Simulation summary

With r2SCAN+rVV10, we obtain for ordered Ba₀.₂Ca₀.₈Te [I4/mmm, tetragonal] a mass that the first step gives off as Te of 54.6 %.